With r²SCAN, we obtain for Sc2PtGa2 (P4/mbm) an electrons per atom (filled shells, Ga 4p) of 2.6 and a band centre from the Fermi level (filled shells, Ga 4p) of -2.64 eV.
With r²SCAN, we obtain for Sc7Sn3N2 (Cmmm) an electrons per atom (filled shells, Sc 3d) of 1.8, a band centre from the Fermi level (filled shells, Sc 3d) of -2.42 eV, an electrons per atom (filled shells, Sn 5s) of 1.4, a band centre from the Fermi level (filled shells, Sn 5s) of -8.20 eV, an electrons per atom (filled shells, Sn 5p) of 3.3 and a band centre from the Fermi level (filled shells, Sn 5p) of -2.88 eV.
Calculations on Sb₃O₄F (Cc) with r²SCAN yield an electrons per atom (filled shells, F 2p) of 5.6 and a band centre from the valence band top (filled shells, F 2p) of -3.73 eV.
Calculations on Sr₃BCNCl₂ (Pnma) with r²SCAN yield an electrons per atom (filled shells, B 2p) of 2.1, a band centre from the valence band top (filled shells, B 2p) of -4.05 eV, an electrons per atom (filled shells, C 2p) of 4.0, a band centre from the valence band top (filled shells, C 2p) of -1.09 eV, an electrons per atom (filled shells, N 2p) of 4.5 and a band centre from the valence band top (filled shells, N 2p) of -2.78 eV.
Calculations on Ta₆FeAs₂ (P6̄2m) with r²SCAN yield an electrons per atom (filled shells, As 4p) of 3.6 and a band centre from the Fermi level (filled shells, As 4p) of -5.45 eV.
Calculations on Y₂Rh₁₂Ge₇ (P6̄) with r²SCAN yield an electrons per atom (filled shells, Ge 4p) of 2.7 and a band centre from the Fermi level (filled shells, Ge 4p) of -4.05 eV.
With r²SCAN, we obtain for Pt₃Sn₂Bi (Cmcm) an electrons per atom (filled shells, Bi 6s) of 1.8, a band centre from the Fermi level (filled shells, Bi 6s) of -11.27 eV, an electrons per atom (filled shells, Bi 6p) of 3.0 and a band centre from the Fermi level (filled shells, Bi 6p) of -3.89 eV.
Calculations on C15H5NO9Ru3S (P-1) with r2SCAN+rVV10 yield an electrons per atom (filled shells, N 2p) of 3.9, a band centre from the valence band top (filled shells, N 2p) of -3.87 eV, an electrons per atom (filled shells, H 1s) of 0.7, a band centre from the valence band top (filled shells, H 1s) of -5.58 eV, an electrons per atom (filled shells, Ru 4d) of 6.9 and a band centre from the valence band top (filled shells, Ru 4d) of -3.15 eV.
With r2SCAN+rVV10, we obtain for KAc₅S₈ (I4̄) an electrons per atom (filled shells, K 3p) of 6.0, a band centre from the valence band top (filled shells, K 3p) of -12.42 eV, an electrons per atom (filled shells, Ac 6d) of 1.8, an electrons per atom (filled shells, Ac 5f) of 0.5, a band centre from the valence band top (filled shells, Ac 5f) of -2.46 eV and an electrons per atom (filled shells, S 3p) of 4.7.
With r²SCAN, we obtain for YZrGe (P4/nmm) an electrons per atom (filled shells, Y 4d) of 1.9, a band centre from the Fermi level (filled shells, Y 4d) of -1.88 eV, an electrons per atom (filled shells, Zr 4d) of 3.1, a band centre from the Fermi level (filled shells, Zr 4d) of -1.42 eV, an electrons per atom (filled shells, Ge 4s) of 1.4 and a band centre from the Fermi level (filled shells, Ge 4s) of -8.48 eV.
Calculations on Ag₄RhF₇ (F4̄3m) with r²SCAN yield an electrons per atom (filled shells, Ag 4d) of 9.9, a band centre from the valence band top (filled shells, Ag 4d) of -2.07 eV, an electrons per atom (filled shells, Rh 4d) of 7.0, a band centre from the valence band top (filled shells, Rh 4d) of -1.71 eV, an electrons per atom (filled shells, F 2p) of 5.7 and a band centre from the valence band top (filled shells, F 2p) of -4.45 eV.
With r2SCAN+U, we obtain for KSrNpCl₆ (P3̄1c) an electrons per atom (filled shells, K 3p) of 6.0, a band centre from the valence band top (filled shells, K 3p) of -13.07 eV, an electrons per atom (filled shells, Np 6d) of 1.6, an electrons per atom (filled shells, Np 5f) of 4.2, a band centre from the valence band top (filled shells, Np 5f) of -0.21 eV and an electrons per atom (filled shells, Cl 3p) of 5.6.